Ir₁₀Be₃Ga₇ (P4mm) by r²SCAN => shear modulus 115 GPa, Young's modulus 300 GPa
Ba₂GaSbO₆ (Fm-3m), substitutional potassium on the barium site (K(Ba)) by the study of a defect (r2SCAN, against HSE06's band edges, with one trapped carrier's self-interaction removed) => defect formation energy for a midgap Fermi level, minimized over the allowed atomic chemical potentials 1.66 eV
GdBi₁₁O₁₂(SO₃)₆ (P1), (01-1) slab by r²SCAN (remark: perhaps lowered by a distortion) => surface energy σ 0.43 J/m2
Hf9V11Si10 (Pmm2), dilute Cu solute by r²SCAN => enthalpy of solution of Cu 1.14 eV, enthalpy of solution of Cu at saturation 1.14 eV, lattice volume change per dissolved copper atom 0.3 Å³, heat of solution at saturation minus that from the element 0.00 eV